First-principles data

Formula; System; Method; Remark; Result
aqueous cleavage of the Si-N bond of Si(NH2)2(OH)-NHSiH3 (a cluster model of silicon nitride) by acetic acid; 3 further explicit waters, etchant at 1 mol/L, associative path; ωB97M-V/SMD//B3LYP-D4; this method missed its lab check; "Gibbs free energy of TS4 (Si–O bond formation) relative to the separated reactants at 25 °C 3.9 kJ mol⁻¹; Gibbs free energy of the fourth intermediate (adduct) relative to the separated reactants at 25 °C -24.9 kJ mol⁻¹; free energy of the fifth transition state (hydrogen transfer) with respect to the isolated reactants at 25 °C 15.1 kJ mol⁻¹; relative Gibbs energy of intermediate 5 (adduct, 25 °C, separated reactants = 0) 11.5 kJ mol⁻¹; Gibbs energy of the sixth transition state relative to the separated reactants (H transfer, 25 °C) 18.2 kJ/mol; INT6 adduct free energy at 25 °C referenced to infinitely separated reactants 7.3 kJ mol⁻¹"
Si–C acid hydrolysis by H₃O⁺(aq) in SiC or SiCO modeled as a Si(CH₂SiH₃)₂(OH)-CH₂SiH₃ cluster; 3 further explicit waters, etchant at 1 mol/L, dissociative path; LC-ωPBE-D3(BJ)/SMD//B3LYP-D4; "this method missed its lab check; no saddle was found, so a constrained structure stands in for it; in ωB97M-V/SMD it lies below a neighboring minimum, so is no barrier from that side; probably too high, as the hydronium must stay beside the bond"; Gibbs energy of the fourth transition state relative to the separated reactants (Si-O forms and H transfer, 25 °C) 120.0 kJ/mol
aqueous Si–N cleavage of the Si(OH)₂F-NHSiH₃ cluster model of SiN_x with water as the reactant and H₃PO₄ as the promoter; 3 further explicit waters, etchant at 1 mol/L, associative path; LC-ωPBE-D3(BJ)/SMD//B3LYP-D4; this method missed its lab check; "ΔG(isolated reactants → Si–N cleavage TS4) at 25 °C 20.5 kJ mol⁻¹; Gibbs free energy of the product complex relative to the separated reactants at 25 °C -21.1 kJ mol⁻¹"
Zr-O scission by HO₂⁻(aq) (no O-O scission in the anion, ZrO₂ modeled as the cluster Zr(OH)₃-OZr(OH)₃); 3 further explicit waters, etchant at 1 mol/L, a path on which the metal first binds the new group; r2SCAN-D4/SMD//B3LYP-D4; "this method missed its lab check; includes the metal's uptake of water; the metal may hold too few waters; forms with a further bridge, which can be much lower, were left out"; "Gibbs energy ΔG of the 2-fold H-transfer transition state TS4 referenced to the separate reactants at 25 °C -105.4 kJ mol⁻¹; Gibbs energy of the fourth intermediate relative to the separated reactants (with the bond whole and a new group other than water on the metal, 25 °C) -133.7 kJ/mol; ΔG(TS5, Zr-O breaking) at 25 °C relative to separated reactants -87.8 kJ mol⁻¹; Gibbs free energy of the product complex relative to the separated reactants at 25 °C -91.7 kJ mol⁻¹"
the aqueous cleavage of the Si-N bond of Si(NH2)2(OH)-NHSiH3 (a cluster model of silicon nitride) by HF with H3O⁺; 3 further explicit waters, etchant at 1 mol/L, its parts already together, associative path; ωB97M-V/C-PCM//B3LYP-D4; this method missed its lab check; "Gibbs energy ΔG of the 3-fold H-transfer transition state TS4 referenced to the separate reactants at 25 °C -75.5 kJ mol⁻¹; Gibbs free energy of the fourth intermediate (adduct) relative to the separated reactants at 25 °C -146.7 kJ mol⁻¹; ΔG(TS5, Si-N breaking) at 25 °C relative to separated reactants -120.8 kJ mol⁻¹; Gibbs free energy of the product complex relative to the separated reactants at 25 °C -155.1 kJ mol⁻¹"
the aqueous cleavage of the Si-O bond of Si(OH)3-OSn(OH)3 (a cluster model of a silicate of Sn) by water (helped by H3PO4); 3 further explicit waters, etchant at 1 mol/L, associative path; ωB97M-V/C-PCM//B3LYP-D4; "this method missed its lab check; includes the metal's uptake of water; the metal may hold too few waters; forms with a further bridge, which can be much lower, were left out"; "ΔG(isolated reactants → Si–O cleavage TS4) at 25 °C 9.1 kJ mol⁻¹; Gibbs free energy of the product complex relative to the separated reactants at 25 °C -57.4 kJ mol⁻¹"
aqueous-phase scission of the yttrium–oxygen bond in YCl₂(H₂O)-OY(OH)₂(H₂O) (a molecular model for Y₂O₃) by H₂O₂ (whose oxygen–oxygen bond stays intact); 3 further explicit waters, etchant at 1 mol/L, a path on which the metal first binds the new group; r2SCAN-D4/SMD//B3LYP-D4; "this method missed its lab check; includes the metal's uptake of water; the metal may hold too few waters; forms with a further bridge, which can be much lower, were left out"; "ΔG(isolated reactants → Y–O cleavage TS4) at 25 °C -63.7 kJ mol⁻¹; Gibbs free energy of the product complex relative to the separated reactants at 25 °C -77.2 kJ mol⁻¹"
Si-Si bond cleavage in SiHF₂-SiH₃ (a cluster model of silicon) by F⁻ in aqueous solution; 3 further explicit waters, etchant at 1 mol/L, associative path; DLPNO-CCSD(T)/CBS//B3LYP-D4 plus ωB97M-V/SMD solvation; "this method missed its lab check; in ωB97M-V/SMD it lies below a neighboring minimum, so is no barrier from that side"; Gibbs energy ΔG of the 2-fold H-transfer transition state TS4 referenced to the separate reactants at 25 °C 37.3 kJ mol⁻¹